## KLuSe<sub>2</sub> (space group P-3m1)
DFT-PBEsol results
atomic volume: 27.4 Å³/atom